Computed values

At the PBEsol level, CoNi (P-3m1) shows a largest atomic moment of 1.69 μB, a magnetisation of 1.26 T, a size of the spin polarisation at Fermi level of 72 % and a lead of parallel spins over the best other order of 11 meV per magnetic atom. In experiments on Co0.5Ni0.5 (alloy, fcc, Fm-3m), the saturation moment per atom is 1.173 μB (298 K). In experiments on CoNi (Fm-3m), the ordered moment is 1.8 μB (for Co, neutron diffraction).
According to r2SCAN+rVV10, Y2ZrGeSe6 (#8) has a magnetic moment of 0.00 μB/atom.
At the G0W0 from HSE06 with spin-orbit coupling level, Hg4InAsSe4 (R3m) (start: HSE06) shows a margin of the class by G0W0 of 0.04 eV, an inversion energy by G0W0 (negative if inverted) of -0.27 eV and a lasting inversion energy by G0W0 of -0.04 eV.
According to r²SCAN, Sc3MoN4 (P2/c) has a formation energy of -1.78 eV/atom.